Computed values

Calculations on the Ta_Zn defect in ordered ZnSe₀.₂₅S₀.₇₅ (P4̄3m) (chemically ordered alloy) with HSE06 hybrid DFT yield a nearest-neighbour Ta–S distance, charge state -1 of 2.43 Å and an off-centre displacement of the Ta atom at charge -1 of 0.37 Å.